First-principles data

According to SOGGA, orthorhombic La5Si2Sb in Fmmm, #69 has a DOS within ~0.4 eV of EF of 1.175 states/eV per atom.